Computed values

We ran ωB97M-V//ωB97X-D3(BJ) on the gas-phase dissociation NEtMe2⁺ → CH3N(CH2)CH2CH3⁺ + H (parent molecule: ethyldimethylamine) (remark: not checked against measurements) and found that its E_diss at 0 K is 1.66 eV.

When SiI2N(C(CH3)(NCH3))(CH3) adsorbed on Ru/Si-terminated CsCl-type RuSi(110) is calculated with rev-vdW-DF2, the closest N(ads)–Si(surf) contact is 1.91 angstrom, the closest Si(ads)–Ru(surf) contact is 2.29 angstrom, the closest I(ads)–Ru(surf) contact is 2.80 angstrom, the longest carbon-nitrogen bond length in the adsorbate is 1.47 angstrom, the C-C bond length of the adsorbed species is 1.50 angstrom and the N–Si bond distance in the adsorbate is 1.85 angstrom.